Calculated properties

Al₂AsP in P3m1, biaxial ε_∥ = -0.75%, (0001) plane / MS2 / calculated minimum direct band gap 2.561 eV
AlInN₂ in P3m1, [0001] axis strained uniaxially by -1% / DFT-PBEsol (remark: doubtful) / mean electronic dielectric constant ε_∞ 6.278
α-silicon nitride, (0001) plane strained biaxially by +1%, remaining dimensions unchanged / GFN1-xTB (tight binding) / average electron effective mass 0.87 m0; vs measured: Si3N4 (amorphous): electron mass = 0.5 m_e (film, approximate value)
BAlNSb in P3m1, at 4 GPa / DFT-PBEsol / volume 14.0 Å^3/atom
HfN (hafnium nitride) in Fm3̄m, at the lattice parameters of InN / AM05+SOC / DOS within ~0.2 eV of E_F 0.331 states/eV per atom / mean carrier speed at the Fermi energy 10.02 10⁵ m/s
CdO₃Zn₂ in Cm, [010] axis strained uniaxially by -1% / DFT-PBEsol / longest Zn bond length in the first coordination shell 2.036 Å / average strain perpendicular to the loading direction 0.372 %
Pb₂SSe in R3̄m, +3% [11̄00]/[0001] shear strain / RPBE / frequency of the lowest Γ-point optical mode (negative values denote imaginary frequencies) 25.15 cm⁻¹
AsGa₂N in P3m1 / DFT-PBE / lattice parameter a 3.646 Å / unit-cell edge length c 12.07 Å / theoretical density 5.459 g/cc / mean nearest-neighbour distance 2.139 Å / minimum distance from Ga to its nearest neighbors 1.964 Å / longest Ga bond length in the first coordination shell 2.446 Å
AuCs₂I₆In in P4/mmm / PET-OMAD-S (machine-learned potential) / isotropic shear modulus μ (Hill approximation) 11.29 GPa / polycrystalline Young's modulus (Hill) 29.26 GPa / elastic modulus C11 46.69 GPa / elastic modulus C12 12.71 GPa / elastic modulus C13 13.55 GPa / elastic modulus C33 42.71 GPa
Al₂As₂GaP in P3m1, [0001] axis strained uniaxially by -0.75% / PBEsol+D3 / average electron effective mass 0.33 m0
C₅Cr₄Hf in R3̄m / PET-OMat-S (machine-learned potential) (remark: without LO-TO splitting) / ω_max(Γ) 668 cm⁻¹
tetragonal titanium hydride, biaxial ε_∥ = -0.8%, (001) plane / rSCAN / DOS within ~0.2 eV of E_F 0.398 states/eV per atom / mean carrier speed at the Fermi energy 2.421 10⁵ m/s